tetragonal Mn2B, (103)-oriented surface
functional: DFT-r2SCAN
specific surface energy: 2.75 J/m²

Be4Ni3Al5O16 (P-1, no. 2), (001)-oriented surface
functional: DFT-r2SCAN
specific surface energy: 1.84 J/m²

3C-SiC (F-43m), (331) surface
functional: r2SCAN+rVV10
remark: may be polar
specific surface energy: 3.96 J/m²
measured: SiC (phase not stated): mean surface energy 2.8 J/m² (ceramic)

Al2VO4 (P4122), (001) surface
functional: DFT-r2SCAN
remark: may be polar
specific surface energy: 1.79 J/m²

WO2 (Pnma, no. 62), (001)-oriented surface
functional: DFT-r2SCAN
specific surface energy: 0.70 J/m²

CaNiN (P42/mmc, no. 131), (103)-oriented surface, spin-unpolarized
functional: DFT-PBEsol
specific surface energy: 1.54 J/m²

Li5GaS4 (P3121, no. 152), (0001)-oriented surface, same orientation, cut at a different position
functional: DFT-r2SCAN
specific surface energy: 0.34 J/m²

Ba2CuHgO4 (P4/mmm, no. 123), (102)-oriented surface
functional: DFT-r2SCAN
specific surface energy: 0.71 J/m²